Computed values

hafnium tungsten carbide Hf2WC3 in P6_3/mmc, no. 194 by r²SCAN => density 13.78 g/cm³, energy above competing phases 11 meV/atom, cohesive energy 8.06 eV/atom, states at Fermi level 0.02 per eV per atom
La2Cu2Te3Se in P-1, no. 2 by r²SCAN => density 6.71 g/cm³, energy above competing phases 22 meV/atom, cohesive energy 4.42 eV/atom
manganese tin oxide MnSn3O8 in Pmmm, no. 47 by r2SCAN+rVV10 => density 6.60 g/cm³, energy above competing phases 49 meV/atom, cohesive energy 4.99 eV/atom
AlB2-type TaB2 in P6/mmm by r2SCAN+rVV10 => density 12.36 g/cm³, energy above competing phases 58 meV/atom, cohesive energy 7.68 eV/atom, states at Fermi level 0.31 per eV per atom [measured: density 12.58 g/cm³, cohesive energy 502.9 kcal/mol (derived from the formation enthalpy)]
hafnium pyrovanadate (HfV2O7) in R-3m, no. 166 by r²SCAN => density 3.33 g/cm³, energy above competing phases -39 meV/atom, cohesive energy 6.47 eV/atom
hafnium carbodiimide (Hf(CN2)2) in P2_1/c, no. 14 by r²SCAN => density 3.69 g/cm³, energy above competing phases 42 meV/atom, cohesive energy 6.44 eV/atom
Sc7Pd39BeSn8Si in Imm2, no. 44 by PBEsol => density 9.75 g/cm³, energy above competing phases 67 meV/atom, states at Fermi level 0.22 per eV per atom
SmLuO2I2 in P4mm by r²SCAN => density 6.85 g/cm³, energy above competing phases 15 meV/atom
LaAg13Al12O26 in P-1 by r²SCAN => density 6.33 g/cm³, cohesive energy 5.17 eV/atom
KZr2Ir2Pt2AlAs2 in R3m, no. 160 by r²SCAN => density 9.49 g/cm³, cohesive energy 5.59 eV/atom, states at Fermi level 0.294 per eV per atom
KInGe4Se6S4 in C222_1, no. 20 by r2SCAN+rVV10 => density 3.69 g/cm³, energy above competing phases 11 meV/atom, cohesive energy 3.54 eV/atom
strontium magnesium silicide Sr2MgSi2 in P4/mbm, no. 127 by r²SCAN => density 3.14 g/cm³, energy above competing phases 128 meV/atom, cohesive energy 3.30 eV/atom, states at Fermi level 0.53 per eV per atom
Na2Li6Ti12B32I in R-3m, no. 166 by r²SCAN => density 3.38 g/cm³, cohesive energy 5.89 eV/atom, states at Fermi level 0.125 per eV per atom
iridium zinc boride Ir2ZnB2 in I4/mmm, no. 139 by r²SCAN => density 14.10 g/cm³, energy above competing phases -78 meV/atom, cohesive energy 5.97 eV/atom, states at Fermi level 0.13 per eV per atom
strontium aluminum oxide Sr2Al2O5 in Ima2, no. 46 by r²SCAN => density 4.59 g/cm³, energy above competing phases 52 meV/atom, cohesive energy 5.99 eV/atom
LuTi4C2O4 in P2/m, no. 10 by r²SCAN => density 6.14 g/cm³, energy above competing phases 50 meV/atom, cohesive energy 6.98 eV/atom, states at Fermi level 0.31 per eV per atom
orthorhombic tungsten hexafluoride by r2SCAN+rVV10 => density 5.24 g/cm³, energy above competing phases -532 meV/atom, cohesive energy 4.84 eV/atom [measured: density 4.56 g/cm³ (orthorhombic)]
Fr3SbTe3 in P2_13, no. 198 by r2SCAN+D4 => density 5.24 g/cm³, energy above competing phases -52 meV/atom
NbPo2 in C2/m, no. 12 by r2SCAN+rVV10 => density 9.71 g/cm³, energy above competing phases -48 meV/atom, cohesive energy 4.14 eV/atom, states at Fermi level 0.29 per eV per atom
Ta2NiRu intermetallic in Cmcm, no. 63 by r²SCAN => density 14.43 g/cm³, energy above competing phases 107 meV/atom, cohesive energy 6.97 eV/atom, states at Fermi level 0.82 per eV per atom
ordered Sn0.25Ge0.75O2 in Cmmm, no. 65 by r²SCAN => density 6.44 g/cm³, energy above competing phases 38 meV/atom, cohesive energy 4.93 eV/atom
La4NiAg in F-43m by r²SCAN => density 6.95 g/cm³, cohesive energy 4.07 eV/atom, states at Fermi level 1.114 per eV per atom
copper tin antimonide Cu9Sn6Sb2 in P-3m1, no. 164 by r2SCAN+rVV10 => density 8.10 g/cm³, energy above competing phases 52 meV/atom, cohesive energy 3.70 eV/atom, states at Fermi level 0.37 per eV per atom
CuPt-type GaSb0.5As0.5 by r2SCAN+rVV10 => density 5.48 g/cm³, energy above competing phases 40 meV/atom, cohesive energy 3.26 eV/atom